When Zn₂AlBiO₆ [R3] (-1% equibiaxial strain in (11-20)) is calculated with r2SCAN, the calculated VBM–CBM gap is 1.41 eV. We ran HISS on SrMgAl₄ [P6/mmm] and found that its calculated VBM–CBM gap is 0.00 eV. We ran r2SCAN on Rb₃SeF [Pm-3m] and found that its calculated VBM–CBM gap is 2.60 eV. We ran evGW@r²SCAN on ZrSe₂ [Pbca] and found that its calculated VBM–CBM gap is 1.37 eV. When ZrSe2 (1T, P-3m1) is measured, the band gap is 1.1 eV.